free-standing (001) slab of tetragonal (P42/nmc) Hf₀.₅Zr₀.₅O₂ with 12 cation layers, indexed with a = 3.6 Å, b = 3.6 Å, c = 5.2 Å, alternating Hf/Zr layers, no adsorbates by one-shot HSE06 on r²SCAN+rVV10 orbitals and geometries (remark: this method missed its lab check; the k-mesh can miss a band edge) → ionisation energy (from the bulk band edge, mean of both faces) 9.01 eV
freestanding (100)-oriented monoclinic HfO₂ (P21/c) thin film with a thickness of 6 cation layers, clean surface, 2×1 supercell by r²SCAN+rVV10 (remark: the same calculation in HSE06 missed its lab check; the k-mesh can miss a band edge) → ionisation energy (from the bulk band edge, mean of both faces) 7.93 eV
freestanding (111)-oriented monoclinic ZrO₂ (P21/c) thin film with a thickness of 5 cation layers, clean surface, 2×1 supercell by one-shot HSE06 on r²SCAN+rVV10 orbitals and geometries (remark: not checked against measurements; the k-mesh can miss a band edge) → ionisation energy (mean of both faces) 7.86 eV, electron affinity (mean of both faces) 2.43 eV, calculated band gap (counting any surface states) 5.42 eV